First-principles data

Within DFT-PBE, a (100)-oriented surface of orthorhombic Li$_2$GeO$_3$ [Cmc2$_1$] (9.6-Å-thick slab) is found to have a CBM depth below vacuum of 2.32 eV.

The (11-20) surface of In2GaAl2As5 [R3m] (4.2 Å film) was studied in DFT (LDA) (remark: doubtful: it includes the strain energy of another functional's geometry), where its E$_{surf}$ equals 0.60 J/m^2.

Within DFT (LDA), a neutral gallium vacancy in β-GaS (32-atom supercell) (remark: doubtful: the moment doesn't fit the electron count, so bands are partly filled on this k-mesh) is found to have a total magnetization of the cell of 0.813 μ_B and a highest spin magnetic moment among all atomic sites of 0.141 μ_B.

Within DFT-PBEsol, a (110)-oriented surface of cubic MgAg$_2$Cd [Fm$\bar{3}$m] (9.3-Å-thick slab) is found to have an E$_{surf}$ of 0.94 J/m^2.

Within rev-vdW-DF2, tetragonal ThScAs$_2$ [P4/mmm] is found to have an energy of mixing ΔE$_{mix}$ (reference states: ThAs and ScAs, both in space group Fm$\bar{3}$m) of 100.4 meV/atom.

Within LDA (VWN), a sheet of ZrTiSe4 [P2/m] (2 layers) (remark: doubtful) is found to have a density of states within about 0.2 eV of the Fermi energy of 0.182 states/eV per atom.

A (100)-oriented surface of orthorhombic HfW [Cmmm] (11.7-Å-thick slab) was studied in DFT (LDA), where its density of states within about 0.2 eV of the Fermi energy equals 1.221 states/eV per atom.

Within PBE0, vanadium at the titanium position in cubic BaTiO$_3$ [Pm$\bar{3}$m] (doped with 25% vanadium) (remark: doubtful) is found to have a total magnetization of the cell of 0.500 μ_B and a highest spin magnetic moment among all atomic sites of 0.461 μ_B.